[HSE] oxygen vacancy with 2 incorporated hydrogen atoms near the interface of amorphous Al₂O₃ on amorphous InGaZnO₄, z = 1.4 Å into amorphous Al₂O₃, with z = 0 at interface 2 (remark: one site in one model; a nearby site is lower; a lower state of another sort isn't counted; a lower structure may be missing; the passivant doesn't stay bonded at the defect; includes a wider rearrangement of the stack; an unsure charge correction; not checked against measurements): total binding energy with respect to 2 isolated H atoms (positive = stable), Fermi level at the a-InGaZnO₄ valence band edge = 10.42 eV, passivation energy gain relative to 2 free H atoms (positive = bound), for a midgap Fermi level in a-InGaZnO₄ = 7.79 eV
[HSE] an O vacancy with added 2 H near the interface of amorphous HfO2 on amorphous In2O3, 1.0 Å into the amorphous HfO2 from interface 1 (remark: one site in one model; a lower structure may be missing; not checked against measurements): EB (positive = exothermic binding) from 2 atomic H, same charge +2 on both sides of the reaction = 5.39 eV
[HSE] O vacancy with added 2 H near the interface of HfO2 on Si(001), 0.3 Å into the amorphous HfO2 from interface 1, the upper (001) face of Si against HfO2 (remark: one site in one model; the defect moves or rebonds away from this site; a nearby site is lower; the passivant doesn't stay bonded at the defect; its depth differs with its charge; not checked against measurements): binding energy (positive if bound) relative to 2 free H atoms (Fermi level at the VBM of Si) = 6.13 eV, binding energy (positive if bound) relative to 2 free H atoms (Fermi level at mid-gap of Si) = 5.00 eV
[HISS] an O vacancy with added 2 H near the interface of amorphous SiO2 on amorphous InGaZnO4, 1.3 Å into the amorphous InGaZnO4 from interface 1 (remark: one site in one model; not checked against measurements): total energy gain from adding 2 free H atoms, with the Fermi level at the bottom of the conduction band of amorphous InGaZnO₄ = 5.25 eV
[HSE] oxygen vacancy with 2 incorporated hydrogen atoms near the interface of amorphous HfO₂ on amorphous InGa₃Zn₂O₈, z = 1.0 Å into amorphous HfO₂, with z = 0 at interface 1 (remark: one site in one model; includes a wider rearrangement of the stack; a lower structure may be missing; not checked against measurements): EB (positive = exothermic binding) from 2 atomic H, same charge +2 on both sides of the reaction = 4.31 eV
[HISS] oxygen vacancy with 2 incorporated hydrogen atoms near the interface of amorphous Al₂O₃ on amorphous In₃GaZn₂O₈, z = 2.6 Å into amorphous In₃GaZn₂O₈, with z = 0 at interface 1 (remark: one site in one model; the defect moves or rebonds away from this site; a lower structure may be missing; the passivant doesn't stay bonded at the defect; includes a wider rearrangement of the stack; not checked against measurements): EB (positive = exothermic binding) from 2 atomic H, same charge +2 on both sides of the reaction = 5.73 eV
[HISS] indium vacancy with 2 incorporated hydrogen atoms near the interface of amorphous HfO₂ on amorphous In₃GaZn₂O₈, z = 3.2 Å into amorphous In₃GaZn₂O₈, with z = 0 at interface 1 (remark: one site in one model; includes a wider rearrangement of the stack; a broken-symmetry spin state; not checked against measurements): EB (positive = exothermic binding) from 2 atomic H, same charge +2 on both sides of the reaction = 9.11 eV, total binding energy with respect to 2 isolated H atoms (positive = stable), Fermi level at the a-In₃GaZn₂O₈ valence band edge = 9.81 eV
[r²SCAN] O vacancy with added 2 H near the interface of nitrided SiO2 on the polar faces of 4H-SiC, 0.9 Å into the amorphous SiO2 from interface 1, the Si face, (0001), of 4H-SiC against nitrided SiO2 (remark: one site in one model; not checked against measurements): EB (positive = exothermic binding) from 2 atomic H, same charge +2 on both sides of the reaction = 6.64 eV, EB (positive = exothermic binding) from 2 atomic H, same charge +1 on both sides of the reaction = 5.55 eV, EB (positive = exothermic binding) from 2 atomic H, same charge 0 on both sides of the reaction = 5.93 eV, binding energy (positive if bound) relative to 2 free H atoms (Fermi level at the VBM of 4H-SiC) = 6.39 eV, binding energy (positive if bound) relative to 2 free H atoms (Fermi level at mid-gap of 4H-SiC) = 5.93 eV, binding energy (positive if bound) relative to 2 free H atoms (Fermi level at the CBM of 4H-SiC) = 5.93 eV